DFT results

Compound & Space group & System & Theory & Remark & Ionization potential [eV] & lab value \\
\hline
CuYS2 (001) surface & P212121 & 12.4 Å slab & r²SCAN & - & 5.61 & - \\
GaInTe3 (100) surface & C2 & 19.1 Å slab & PBEsol & doubtful: the cell's symmetry or starting geometry may have kept it from a lower structure & 5.12 & - \\
digallium pentatelluride (Ga2Te5) & I4/m & (101)-oriented surface, 20.6 Å slab & PBEsol & - & 5.07 & - \\
CuNiSbS3 & P212121 & (001) surface, 12.1 Å film & HISS & - & 6.11 & - \\
WYN3 (001) surface & C2/c & 11.6 Å slab & TM & - & 5.56 & - \\
HgBaKSb (110) surface & F-43m & 14.4 Å slab & HSE06 & - & 3.26 & - \\
MgMnF4 & C2/c & (010) surface, 10.8 Å film & r2SCAN+rVV10 & - & 6.26 & - \\
thorium nitride iodide (ThNI) & - & Br_I in a sheet, x_Br = 25% & TASK & - & 6.22 & - \\
tin monosulfide (SnS) & P4/nmm & (001)-oriented surface, 11.5 Å slab & PBEsol & - & 4.37 & SnS (Pnma): ionisation energy = 4.71 eV (single crystal, 300 K, XPS) \\
RbRuF6 & R-3m & (11-20) surface, 11.7 Å film & PBEsol & - & 7.64 & - \\
In2TeS4 (100) surface & I4/m & 14.5 Å slab & HISS+SOC & - & 7.09 & - \\
ordered Mg0.5Cd0.25Hg0.25Se (11-20) surface & P3m1 & 4.3 Å slab & PBEsol & - & 5.94 & - \\
scheelite-type ZnSrF4 (001) surface & - & 8.7 Å slab & HSE06 & - & 9.60 & - \\
CsIF (110) surface & I4/mmm & 12.3 Å slab & mBEEF & - & 5.70 & - \\
ordered In0.5Ga1.5NAs (010) surface & Cm & 9.0 Å slab & HSE06 & - & 4.79 & - \\
SrSn2Se3 & P-3m1 & (10-10) surface, 11.1 Å film & PBEsol & - & 4.83 & - \\
PrCsS2 (11-20) surface & R-3m & 4.2 Å slab & r²SCAN & - & 4.07 & - \\
Ga2InP2Sb (010) surface & Cm & 8.2 Å slab & r²SCAN & - & 5.30 & - \\
AlGa3Sc2N6 (010) surface & Cmmm & 19.2 Å slab & HSE06 & - & 4.26 & - \\
BiScSe3 (010) surface & P21/m & 7.9 Å slab & HSE06 & - & 6.10 & - \\
ordered AlP0.5As0.5 (100) surface & Pca21 & 10.2 Å slab & SCAN & - & 5.79 & - \\
ordered InGaSe2.5Te0.5 & Cm & ultrathin sheet, 1-layer & PBEsol+D3 & doubtful & 5.54 & - \\
LaCaAsSe (11-20) surface & R3m & 12.8 Å slab & HSE06 & - & 4.16 & - \\
wurtzite InN & P63mc & (10-10) surface, 12.3 Å film & r²SCAN & - & 5.22 & - \\